- Cu$_5$La in F-43m: SevenNet-0 (machine-learned potential) bulk modulus 96 GPa
- NiPdSi$_2$Zr in I-4m2: r2SCAN bulk modulus 177 GPa
- SbSc$_3$Te$_2$ in C2/c: PET-OMat-S (machine-learned potential) bulk modulus 61 GPa
- LiAlSe2 in I-42d: MACE-MPA-0 (machine-learned potential) bulk modulus 35 GPa
- As$_2$CoRe in P6$_3$/mmc: MACE-MPA-0 (machine-learned potential) bulk modulus 198 GPa
- Sc2Cu2GeSiSb2 in P-4m2: HSE06 bulk modulus 85 GPa
- Mg$_7$S$_2$Te$_5$ in R3m: MACE-MPA-0 (machine-learned potential) bulk modulus 43 GPa
- Sn2PbCdSe4 in Cmmm: N12 bulk modulus 52 GPa
- Ga$_4$O$_{12}$ScY$_3$ in Pm, cell parameters taken from Y$_3$ScAl$_4$O$_{12}$: PBEsol bulk modulus 268 GPa
- NbRu$_2$Zn in Fm-3m: PET-OMat-S (machine-learned potential) bulk modulus 204 GPa
- AuInPdZr in F-43m: MACE-MPA-0 (machine-learned potential) bulk modulus 121 GPa
- AlBa$_2$Ir in R3m: HSE06 bulk modulus 19 GPa